Crystal & Symmetry & Case & Method & Remark & Result \\
\hline
Ni$_5$AgIn$_9$ & No. 157 & - & SOGGA & - & density of states N(E) averaged over approximately E$_F$ ± 0.4 eV 0.313 states/eV per atom \\
SnSi$_6$C$_3$Ge$_4$ & No. 8 & uniaxial strain ε = +1.5% along [100] & DFT (LDA) & - & density of states N(E) averaged over approximately E$_F$ ± 0.4 eV 0.190 states/eV per atom \\
Hf$_4$NiPd$_7$Sn$_4$ & No. 215 & - & DFT-r2SCAN & - & density of states N(E) averaged over approximately E$_F$ ± 0.4 eV 0.388 states/eV per atom \\
HfMo3V2N6 & P3m1 & - & r2SCAN+rVV10 & - & density of states N(E) averaged over approximately E$_F$ ± 0.4 eV 0.435 states/eV per atom \\
HfZr$_2$CrC$_4$ & No. 2 & C2/m site ordering & DFT-HSE06 & - & density of states N(E) averaged over approximately E$_F$ ± 0.4 eV 0.188 states/eV per atom; spin polarization near the Fermi level 50.95 %; maximum spin magnetic moment on a single atom 2.450 μB \\
Ga$_3$Al$_3$N$_4$As$_2$ & No. 156 & lattice parameters set to Ga$_3$Al$_3$N$_4$P$_2$ values & DFT-PBEsol & - & density of states N(E) averaged over approximately E$_F$ ± 0.4 eV 0.133 states/eV per atom \\
SrMg$_2$Ir$_4$Si$_4$ & No. 121 & - & vdW-DF-cx & - & density of states N(E) averaged over approximately E$_F$ ± 0.4 eV 0.381 states/eV per atom \\
In$_2$C$_3$P$_6$ & No. 65 & - & DFT-PBEsol & doubtful: it relaxed to a cell whose proportions differ from the given one's by over 8% & density of states N(E) averaged over approximately E$_F$ ± 0.4 eV 0.297 states/eV per atom \\
ZrTaReMoS8 & Pmm2 & - & rVV10 & - & density of states N(E) averaged over approximately E$_F$ ± 0.4 eV 0.410 states/eV per atom \\
Ti3VS3Se5 & P3m1 & on the lattice of Mo3VS3Se5 & rev-vdW-DF2 & - & density of states N(E) averaged over approximately E$_F$ ± 0.4 eV 0.543 states/eV per atom; spin polarization near the Fermi level -7.48 %; maximum spin magnetic moment on a single atom 0.716 μB \\
VW$_3$Se$_6$Te$_2$ & No. 187 & - & DFT-r2SCAN & doubtful: the average over energy may be far from the value at the Fermi level itself, and can even change the other way & density of states N(E) averaged over approximately E$_F$ ± 0.4 eV 0.123 states/eV per atom \\
Sc$_3$CoAg$_2$ & No. 65 & biaxially strained by +2.4% in the (001) plane & DFT (LDA) & - & density of states N(E) averaged over approximately E$_F$ ± 0.4 eV 0.776 states/eV per atom; energy difference ΔE with respect to the unstrained lattice 8.384 meV atom⁻¹; mean in-plane stress σ$_∥$ (positive = tensile) 3.227 GPa \\